When Pd2ZrTe4 (palladium zirconium telluride) [Cmcm, orthorhombic] is calculated with r2SCAN, the absorption of a small sphere in water (400 to 700 nm) is 18 μm²/μm³ and the absorption of a small sphere in water (700 to 1350 nm) is 4.0 μm²/μm³.